Computed values

## GdScO3 (P63/mmc)
MACE-MPA-0 (machine-learned potential) results
bulk modulus: 142 GPa